r2SCAN run on (001) Mn4Co3 surface (space group I4/mmm, No. 139) finished: γ_surf = 1.9 J/m2
r2SCAN run on BaMg(CO3)2 (space group R-3c), (01-18) surface finished: ionization energy = 6.0 eV
r2SCAN run on CoPtO2 (space group R-3m), (11-20) surface, no spin finished: γ_surf = 2.0 J/m2
hybrid HSE06, at 300 K with vibrations run on ordered InAs0.75P0.25 (space group Pmm2, No. 25) finished: HSE06 equilibrium volume at 300 K with phonon contributions = 27.91 Å3/atom
r2SCAN run on Zn4O(AsO4)2 (space group P21/c, No. 14) finished: energy of the self-trapped hole level above the valence band maximum = 1.95 eV, hole self-trapping energy = 0.846 eV
RPBE run on CuCdIn4 (space group P4/mcc), (100) surface (remark: relaxed again to a volume 11% larger than its try's) finished: RPBE-calculated oxygen adsorption energy ΔE_O* = 0.80 eV, E_ads of CO (RPBE) = -0.01 eV, RPBE adsorption energy difference ΔE_O − ΔE_CO = 0.81 eV
r2SCAN run on CaCoO2 (space group Cmcm), (111) surface finished: γ_surf = 0.9 J/m2
r2SCAN run on tetragonal Nb3Si, species: O2 finished: energy release (−ΔE) on reactive uptake of O2 = 8.87 eV per molecule, O2 uptake by weight in the first reaction step = 7.0 %
HSE06 run on Ca2GaPbN (space group P21/m, No. 11) finished: calculated band gap = 0.0 eV
r2SCAN run on Dy2Fe17C3 (space group R-3m, No. 166) (remark: 4f moments left out) finished: total magnetic moment per atom = 1.9 μB per atom
r2SCAN run on NaPd3InSn (space group P3m1, No. 156) finished: calculated density = 7.83 g cm⁻³, formation energy ΔEcp relative to the most competing phases = 14 meV atom⁻¹, crystal binding energy relative to isolated atoms = 3.66 eV atom⁻¹, D(EF) = 0.25 per eV per atom
r2SCAN run on Ti5N4 (space group R-3m, No. 166) (remark: the magnetic order is undecided) finished: highest magnetic moment on any atom = 0.17 μ_B, Js = 0.00 T, absolute DOS spin polarization at EF = 0.00 %, ferromagnetic stabilization energy relative to the lowest competing magnetic order = -1 meV per magnetic atom
r2SCAN run on Pt2Cu (space group Pnma), interstitial C finished: volume change on inserting one C atom = 8.9 Å^3, total magnetic moment of the cell with one extra C atom relative to the pristine cell = 0.00 μ_B
r2SCAN+rVV10 run on (110) YSc2O4 surface (space group Cmmm, No. 65) finished: E_vac − EF = 2.4 eV
HSE06 run on Rb3GeS3 (space group C2/m, No. 12) finished: calculated Eg^dir = 3.36 eV, calculated fundamental gap including spin–orbit effects = 3.30 eV
r2SCAN run on Ca3Ag2Cl8 (space group R-3m) finished: total magnetic moment per atom = 0.0 μB per atom
GW (G₀W₀@r2SCAN) run on thallium bismuth telluride (space group R-3m, No. 166), start: r²SCAN finished: calculated band gap = 0.9 eV
r2SCAN+rVV10 run on Cu2ZnSnTeSe3 (space group P1, No. 1) finished: modulus of elasticity in shear = 26 GPa, Young's modulus = 68 GPa
DD-r2SCANH run on Ba2NdTaO6 (space group Fm-3m, No. 225) (remark: 4f levels left out) finished: calculated band gap = 5.8 eV
r2SCAN+U run on CaMo2O4 (space group Pnma, No. 62) finished: bulk modulus = 167 GPa
r2SCAN run on CaCd4S5 (space group P3m1) finished: V/N = 26 Å3/atom
r2SCAN run on Y3RuO7 (space group C2221, No. 20) finished: bulk modulus = 147 GPa
r2SCAN run on SrLaMgTaO6 (space group Pc, No. 7) finished: ΔHf = -3.4 eV atom⁻¹
HSE06 run on Bi2Ge2S5 (space group P-3m1) finished: calculated band gap = 0.9 eV
the study of adsorption in HSE06+D4 (starting from r2SCAN's structures) run on (010) Ag2CdSiSe2S2 surface (space group Pc, No. 7), slab: large (remark: at this coverage) finished: ΔE_ads of H (HSE06-D4) = 1.13 eV
r2SCAN run on AgCu2SbTe4 (space group I-42m, No. 121) finished: calculated density = 6.09 g cm⁻³, formation energy ΔEcp relative to the most competing phases = 23 meV atom⁻¹, crystal binding energy relative to isolated atoms = 2.87 eV atom⁻¹, D(EF) = 0.13 per eV per atom
r2SCAN+rVV10 run on Hg3BeSe4 (space group I-42m, No. 121), Au_i (remark: may include the filling of a band, with the framework broken) finished: binding energy of a single interstitial Au atom = -1.43 eV
HSE06 run on alpha-bismuth stannate (space group Cc, No. 9) finished: calculated Eg^dir = 3.77 eV, calculated fundamental gap including spin–orbit effects = 3.35 eV; vs measured: Bi2Sn2O7 (phase not stated): optical gap 2.79 eV (powder, direct-transition Tauc plot, UV-vis diffuse reflectance)
r2SCAN run on (001) strontium orthogermanate surface (space group P21/c, No. 14) (remark: about 1.2 eV more on a face of like energy) finished: semi-local DFT electron affinity (EA) = 0.18 eV, semilocal IP = 4.68 eV
LDA run on B2 YRh, dilute V impurity finished: E_sol(V) = 1.31 eV, ΔH_sol(V) at saturation = 1.56 eV, change in crystal volume on incorporating a single vanadium impurity = -10.1 Å^3, binding energy of the vanadium–vacancy complex = 0.03 eV
PBEsol run on (111) Hf4NiGa surface (space group P4/mcc, No. 124), no spin finished: E_vac − EF = 3.8 eV
HSE06 run on Ba2NdBiO6 (space group C2/m, No. 12) (remark: 4f levels left out) finished: calculated band gap = 3.5 eV